Computed values

Calculations on Li2H4TeO6 (space group C2/m, #12) with DD-RSH-CAM with spin-orbit coupling yield a computed Eg^dir − Eg (DD-RSH-CAM) of 0.10 eV.
Calculations on TlIn2F7 (space group C2/m, #12) with DD-RSH-CAM with spin-orbit coupling yield a computed Eg^dir − Eg (DD-RSH-CAM) of 0.05 eV.
With DD-RSH-CAM with spin-orbit coupling, we obtain for tetragonal NbO(PO4) a computed Eg^dir − Eg (DD-RSH-CAM) of 0.23 eV.
Calculations on LiSrCdInSe4 (space group I-4, #82) with DD-RSH-CAM with spin-orbit coupling yield a computed Eg^dir − Eg (DD-RSH-CAM) of 0.16 eV.
Calculations on NaLiBe3O4 (space group I4/m, #87) with DD-RSH-CAM yield a computed Eg^dir − Eg (DD-RSH-CAM) of 0.21 eV.
Calculations on BeZnSi2As4 (space group P-42c, #112) with DD-RSH-CAM with spin-orbit coupling yield a computed Eg^dir − Eg (DD-RSH-CAM) of 0.26 eV.
Calculations on LiTlZn2O4 (space group Pmn21, #31) with DD-RSH-CAM with spin-orbit coupling yield a computed Eg^dir − Eg (DD-RSH-CAM) of 0.00 eV.
Calculations on CsGaTe2 (space group C2/c, #15) with DD-RSH-CAM with spin-orbit coupling yield a computed Eg^dir − Eg (DD-RSH-CAM) of 0.33 eV.